Calculated properties

With DFT (r2SCAN), we obtain for Ru in #194 (under a constant hydrostatic pressure of 4 GPa, in tension along [2-1-10], other stresses relaxed, stress and strain counted from the hydrostatic state) a length of the most stretched Ru–Ru bond at 12.5% tensile strain of 3.030 angstrom, a length of the most stretched Ru–Ru bond at 13.8% tensile strain of 3.064 angstrom and a length of the most stretched Ru–Ru bond at 15% tensile strain of 3.097 angstrom.